Simulation summary

- gaseous HfH2Cl, name: chlorodihydridohafnium: ωB97M-V//ωB97X-D3(BJ) Hf 5d share of the orbital emptied by vertical ionization 68 %, Hf 6s share of the orbital emptied by vertical ionization 24 %, share of the orbital emptied by vertical ionization that lies outside the free atoms' occupied shells 8 %, root-mean-square radius of the orbital emptied by vertical ionization 1.5 Å
- uncovered (111) face of CoSi2 with a terminal silicon–cobalt–silicon trilayer, surface Co atom (bonded to 6 Si, and to O and Mo of the adsorbate; 0.5 Å below the adsorbate-free surface's top heavy atom; one of 2 alike) beside intact adsorbed MoO2Cl2, 0.91 nm⁻² coverage: r2SCAN on r2SCAN+rVV10 geometries (remark: partly dissociated, with a bond stretched by over 18%) Bader charge of Co (ground state) -0.59 e, Bader charge of Co (with the core hole, counting its charge) -0.40 e
- ordered Ga0.125Al0.875N (Cm, monoclinic), tungsten dopant on an aluminum site, chemically ordered alloy, 4b site, 4 N neighbors, mean bond length 1.89 Å: r2SCAN with HSE06 band edges (remark: spin-orbit coupling matters here, and is left out; less sure for a partly filled d or f shell; a charge may not be stable; the host's gap may be too narrow) transition level above valence band (0/-1) 4.91 eV, transition level below conduction band (0/-1) 0.32 eV, transition level above valence band (-1/-2) 5.01 eV, transition level below conduction band (-1/-2) 0.21 eV
- amorphous phase of In-Ga-Zn-O with 4:2:3 cation stoichiometry, Zn atom (bonded to 4 O at 1.93 to 2.05 Å), quenched, defect-free, sample ID 1: HSE06 on r2SCAN geometries (remark: such values missed their lab check; a learned potential made the glass) quadrupole coupling C_Q of ⁶⁷Zn -18.3 MHz
- SiMe3(OH) adsorbed on hydroxylated α-Al2O3(0001), with 15.3 bridging OH per nm², molecular adsorbate, areal density 0.73 nm⁻²: r2SCAN+rVV10 (remark: not checked against measurements) adsorption energy (negative if bound) -0.94 eV
- abstraction transition state of SiH(CH3)3(g) + H(g) → SiH(CH2)(CH3)2(g) + H2(g), doublet reaction channel: ωB97X-D3(BJ) C-H distance (breaking bond) 1.38 Å, C-H Mayer bond order (breaking bond) 0.44, H-H distance (forming bond) 0.94 Å, H-H Mayer bond order (forming bond) 0.52
- aqueous-phase ligand exchange [Cu(H2O)4]⁺ + SO3²⁻ → [Cu(SO3)(H2O)]⁻ + 3 H2O, ligand, in any protonation state: sulfite: ωB97M-V/SMD//B3LYP-D4 with no outer waters (remark: this method missed its lab check; the method's mean absolute error on like measurements is 8.1 log units) log10 of the binding constant at 25 °C 13.7, standard Gibbs energy of reaction at 25 °C -78.0 kJ/mol
- the reaction Mo((CH3)3CN)2(N(CH3)2)2(NH)* → Mo((CH3)3CN)2(N(CH3)2)2* + NH* on Mo/N-terminated β-Mo2N(001): harmonic transition-state theory on RPBE//rev-vdW-DF2 log10 of the forward rate constant in s⁻¹ (200 °C) 8.4, log10 of the forward rate constant in s⁻¹ (300 °C) 9.3, log10 of the forward rate constant in s⁻¹ (400 °C) 9.9, log10 of the backward rate constant in s⁻¹ (300 °C, per site at unit coverages) 2.8